Task: estimate the DFT (r2SCAN) result for Hf2GaN in R3m.
Answer: mean interband ε2 from 800 to 2500 nm 23

Q: What does DFT (r2SCAN) give for NiMn3V4 in Pmmm?
A: The mean interband ε2 from 800 to 2500 nm is 28.

Task: estimate the DFT (r2SCAN) result for TiHfSbAs in P6_3mc.
Answer: mean interband ε2 from 800 to 2500 nm 33

Task: estimate the r2SCAN+rVV10 result for SnLa2SrO in P4/mmm.
Answer: mean interband ε2 from 800 to 2500 nm 18